First-principles data

crystal, space group, case, method, E_surf [J/m2]
Fe1 Ni1(11-20), R-3m, 7.6 Å film, DFT (PBE), 2.20